Calculated properties

We ran r²SCAN+rVV10//rev-vdW-DF2 on the conversion of Ta(CH₃CH(CH₂)CH₃)Br₄* + H* to TaBr₄* + CH₃CH(CH₃)CH₃* over the Al-terminated (110) surface of Al₃Ta (remark: this method puts whole depositions too far uphill) and found that its reaction energy (each species adsorbed separately) is -1.60 eV. When gaseous TiF4(NMe3) (name: tetrafluoro(trimethylamine)titanium) is calculated with binary-encounter-Bethe (BEB) theory on Hartree-Fock orbitals with an ωB97M-V threshold (remark: not checked against measurements; Hartree-Fock's electronic state may differ from DFT's), the peak total electron-impact ionization cross section is 15.6 Å² and the electron energy at the peak of the ionization cross section is 100 eV. We ran ωB97M(2) with measured sublimation enthalpies on the reaction MoF5(g) + 5/2 H2O(g) → Mo(s) + 5/4 O2(g) + 5 HF(g) (remark: the same calculation in ωB97M-V missed its lab check) and found that its reaction enthalpy at 298 K is 5.71 eV. We ran DFT-LDA on bilayer PtSe₂ (antiparallel, AbC AcB stacking) (+4% in-plane biaxial strain, sites labeled bottom to top, uppercase for anions and lowercase for cations) (remark: not checked against measurements) and found that its valence band maximum relative to the vacuum above is -5.139 eV and its conduction band minimum relative to the vacuum above is -4.876 eV. When an ordered monolayer of the phosphonic acid C2H7O3P (R-PO(OH)2 → RPO3H* + ½ H2, R = ethyl) on bare TiN(100) (4.48 molecules per nm², 2 per cell) is calculated with rev-vdW-DF2 (remark: this kind of calculation missed its lab check), the monolayer thickness (from the uncoated surface's top atom to the molecules', not counting H) is 5.3 Å. When the reaction La* + 3 F* + 3 HCl(g) → La vacancy + LaCl3(g) + 3 HF(g) at a top La atom (originally bonded to 9 F) on LaF₃(0001) surface (lateral cell area of 1.33 nm²) is calculated with ωB97M-V//r²SCAN+rVV10 (remark: r2SCAN+rVV10 missed its lab check on which materials etch), the overall reaction energy per atom removed is 6.64 eV. When the (111) surface plane of ScSi (scandium monosilicide) (Cmcm, no. 63) (outer planes as cut: Sc/Sc/Si/Si at depths of 0.0/0.6/0.7/2.5 Å, axes: 4.0 × 9.9 × 3.7 Å) is calculated with rev-vdW-DF2 (remark: not checked against measurements), the work function is 3.2 eV. We ran PBEsol on r²SCAN+rVV10 geometries on rutile TiO2 with 1 Mg for Ti and 1 interstitial Mg in 16 formula units (lowest arrangement found, stress-free, space group Cm, the ideal rutile cell's axes a ≤ b) (remark: this method missed its lab check; the rutile cell can't hold a distortion that may lower it) and found that its optical permittivity along a is 6.20, its optical permittivity along b is 6.19 and its optical permittivity along c is 7.55.